[DFT-r2SCAN] FeMn₃Si₄ in R3, #146, Rh in dilute solid solution: heat of solution of Rh = -1.39 eV, heat of solution of Rh at saturation = 0.16 eV, change of volume by one atom of Rh = 4.7 Å³
[DFT-r2SCAN] Zr₅HfN₅ in C2/m, #12, Rh in dilute solid solution: heat of solution of Rh = 2.08 eV, heat of solution of Rh at saturation = 3.72 eV, change of volume by one atom of Rh = 16.6 Å³
[DFT-r2SCAN] AlB2-type YSi₂, Rh in dilute solid solution: heat of solution of Rh = -3.13 eV, heat of solution of Rh at saturation = -0.97 eV, change of volume by one atom of Rh = -2.3 Å³
[DFT-r2SCAN] Ir2B in P63/mmc, dilute Rh solute: heat of solution of Rh = -0.24 eV, heat of solution of Rh at saturation = 0.02 eV, change of volume by one atom of Rh = -0.6 Å³
[DFT-r2SCAN] Ti6GaC in R-3, dilute Rh solute: heat of solution of Rh = -1.12 eV, heat of solution of Rh at saturation = 0.88 eV, change of volume by one atom of Rh = -1.0 Å³
[DFT-r2SCAN] Mo₂Zr₂C₃ in C2/m, #12, Rh in dilute solid solution: heat of solution of Rh = 0.61 eV, heat of solution of Rh at saturation = 1.09 eV, change of volume by one atom of Rh = -1.0 Å³
[DFT-r2SCAN] AlFeSi₂ in Cmcm, #63, Rh in dilute solid solution: heat of solution of Rh = -1.93 eV, heat of solution of Rh at saturation = 0.75 eV, change of volume by one atom of Rh = 6.9 Å³
[DFT-r2SCAN] Ti5Al2C3 in R-3m, dilute Rh solute: heat of solution of Rh = -0.31 eV, heat of solution of Rh at saturation = 1.55 eV, change of volume by one atom of Rh = -3.3 Å³
[DFT-r2SCAN] Co₈Mn₃Si₅ in Pm3̄m, #221, Rh in dilute solid solution: heat of solution of Rh = -0.83 eV, heat of solution of Rh at saturation = 0.48 eV, change of volume by one atom of Rh = 5.4 Å³
[DFT-r2SCAN] CoNiSi4 in R-3m, dilute Rh solute: heat of solution of Rh = -1.49 eV, heat of solution of Rh at saturation = 0.23 eV, change of volume by one atom of Rh = 7.5 Å³
[DFT-r2SCAN] Zr₅BN₄ in I4/m, #87, Rh in dilute solid solution: heat of solution of Rh = 1.68 eV, heat of solution of Rh at saturation = 3.08 eV, change of volume by one atom of Rh = 9.8 Å³
[DFT-r2SCAN] Nb₂C in Pnma, #62, Rh in dilute solid solution: heat of solution of Rh = 0.90 eV, heat of solution of Rh at saturation = 1.57 eV, change of volume by one atom of Rh = -4.3 Å³
[DFT-r2SCAN] Co₄MnGe₆ in I4̄2m, #121, Rh in dilute solid solution: heat of solution of Rh = -0.91 eV, heat of solution of Rh at saturation = 0.21 eV, change of volume by one atom of Rh = 7.1 Å³
[DFT-r2SCAN] C49 TiSi2 in Cmcm, dilute Rh solute: heat of solution of Rh = -0.75 eV, heat of solution of Rh at saturation = 0.91 eV, change of volume by one atom of Rh = 1.4 Å³